Simulation summary

We ran rVV10 on Te6 Ti1 Zr2 in C2/m, monoclinic and found that its formation enthalpy is -0.8 eV/atom.
We ran LDA on a sheet of Ti2PS2 in R-3m (2 layers) and found that its work function is 5.8 eV.
We ran PBEsol on neutral antisite La on the Sr sublattice in La1 P1 Se1 Sr1 in R3m, rhombohedral (28-atom host supercell) and found that its calculated largest eigenvalue gap in the neighborhood of the Fermi level is 0.721 eV and its calculated energy gap between occupied and unoccupied states is 0.000 eV.
We ran PBEsol+D3(BJ) on Zn at the In position (site 1 of 4) in ordered In<sub>0.5</sub>Ga<sub>0.5</sub>Se<sub>0.875</sub>Te<sub>0.125</sub> in P1, triclinic (1 in every 8 substituted) (remark: doubtful: it includes the strain energy of another functional's geometry) and found that its substitutional energy is 0.4 eV.
When Te at the P position in rock-salt YP (1 in every 16 substituted) is calculated with HSE06, the near-Fermi-level density of states (DOS, window half-width ≈ 0.4 eV) is 0.097 states/eV per atom.
When Ga substituting for Pb (site 2 of 3) in Pb3Sn2HgTe6 in Pm (1 in 6) is calculated with PBEsol, the substitutional energy is 0.5 eV.
When a neutral O vacancy (site 2 of 3) in Ag2 O7 P2 in C2/m, monoclinic (33-atom host supercell) is calculated with mBEEF, the near-Fermi-level density of states (DOS, window half-width ≈ 0.4 eV) is 0.291 states/eV per atom.
When the (001) Br2 I4 Rb2 Tc1 surface in C2/m, monoclinic (18.9-Å-thick slab) is calculated with r2SCAN+SOC, the near-Fermi-level density of states (DOS, window half-width ≈ 0.2 eV) is 1.189 states/eV per atom.
When Nb1 Si2 Ti1 Y2 in P-4m2, tetragonal is calculated with r2SCAN, the unit-cell edge length a is 4.003 angstrom and the c-axis length is 7.747 angstrom.
When Sn at the Pb position in La2 Pb1 Pd2 in P4/mbm, tetragonal (1 in every 6 substituted) is calculated with PBEsol, the substitutional energy is -0.4 eV.
We ran SG4 on Ba1 Mo1 O8 Tl2 W1 in R3m, rhombohedral and found that its volume is 18 Å³/atom.
When the (11-20) Al1 La1 Si2 surface in P-3m1, trigonal (4.2-Å-thick slab) is calculated with r2SCAN, the near-Fermi-level density of states (DOS, window half-width ≈ 0.2 eV) is 0.462 states/eV per atom.